Calculated properties

ThCuAsSe (P3m1) by r2SCAN → density 7.65 g/cm³, energy above competing phases 66 meV/atom, cohesive energy 4.98 eV/atom
V₃AlBi (R3m) by r2SCAN+rVV10 → density 6.98 g/cm³, energy above competing phases 50 meV/atom, cohesive energy 4.38 eV/atom, states at Fermi level 0.17 per eV per atom
Ta₆GeBi (Pmma) by r2SCAN → density 14.55 g/cm³, energy above competing phases 201 meV/atom, cohesive energy 6.70 eV/atom, states at Fermi level 0.68 per eV per atom
Sc₂MoN₄ (Fd3̄m) by r2SCAN → density 4.73 g/cm³, energy above competing phases 120 meV/atom, cohesive energy 6.01 eV/atom
Ta₄Ge (P2) by r2SCAN → density 14.94 g/cm³, energy above competing phases 121 meV/atom, cohesive energy 7.29 eV/atom, states at Fermi level 0.61 per eV per atom
Sr₂Al₂TiO₇ (P4̄2₁m) by r2SCAN → density 3.78 g/cm³, energy above competing phases 52 meV/atom, cohesive energy 6.27 eV/atom
BaSc₂Sn₃ (P1̄) by r2SCAN → density 5.44 g/cm³, energy above competing phases 53 meV/atom, cohesive energy 4.01 eV/atom, states at Fermi level 0.38 per eV per atom
AgBi₂SbO₆ (P2₁/m) by r2SCAN+rVV10 → density 8.51 g/cm³, energy above competing phases 33 meV/atom, cohesive energy 4.10 eV/atom
Ge2NbO6 (C2/c) by r2SCAN → density 5.69 g/cm³, energy above competing phases 54 meV/atom, cohesive energy 5.60 eV/atom
BeB₂N₂ (Pnnm) by r2SCAN → density 2.82 g/cm³, energy above competing phases 614 meV/atom, cohesive energy 5.69 eV/atom
Cu2HgSn2O4 (Pm) by r2SCAN+rVV10 → density 8.71 g/cm³, energy above competing phases 67 meV/atom, cohesive energy 4.27 eV/atom, states at Fermi level 0.10 per eV per atom
Cu₃AsO₄ (I4̄2m) by r2SCAN → density 5.71 g/cm³, energy above competing phases 157 meV/atom, cohesive energy 3.96 eV/atom
NiPd₅Hg₄ (P4/mmm) by r2SCAN → density 13.93 g/cm³, energy above competing phases 36 meV/atom, cohesive energy 2.86 eV/atom, states at Fermi level 0.36 per eV per atom
NaBiO2 (Fdd2) by optB86b-vdW → density 7.20 g/cm³, energy above competing phases 19 meV/atom
BiNbO₃ (F4̄3m) by r2SCAN+rVV10 → density 7.70 g/cm³, energy above competing phases 162 meV/atom, cohesive energy 5.72 eV/atom
Li₂MgCdHfO₅ (C2) by r2SCAN → density 6.35 g/cm³, energy above competing phases 80 meV/atom, cohesive energy 5.22 eV/atom
Mo19O48 (P1) by r2SCAN+U → density 3.56 g/cm³
ZrTi₂O₆ (Pnma) by r2SCAN+U → density 4.92 g/cm³; vs measured: ZrTi2O6 (srilankite, Pbcn): density = 4.77 g/cm³
Cs3LaBi2Se6 (C2/m) by r2SCAN+rVV10 → density 5.77 g/cm³, energy above competing phases 0 meV/atom, cohesive energy 3.64 eV/atom
VPt₂Al₃ (P3̄m1) by r2SCAN → density 9.41 g/cm³, energy above competing phases 18 meV/atom, cohesive energy 5.38 eV/atom, states at Fermi level 0.32 per eV per atom
Cu₂Ru₂O₅ (Pmmn) by r2SCAN → density 6.01 g/cm³, energy above competing phases 117 meV/atom, cohesive energy 4.69 eV/atom
Ag2HfIrO5 (P42/mcm) by r2SCAN → density 8.08 g/cm³, energy above competing phases 302 meV/atom, cohesive energy 5.05 eV/atom
NiInGe (P2₁/m) by r2SCAN → density 7.54 g/cm³, energy above competing phases 54 meV/atom, cohesive energy 3.78 eV/atom, states at Fermi level 0.40 per eV per atom
Zr₃Ta₁₄Mn₁₃ (P4/mmm) by r2SCAN → density 12.86 g/cm³, energy above competing phases 23 meV/atom, cohesive energy 5.77 eV/atom, states at Fermi level 0.37 per eV per atom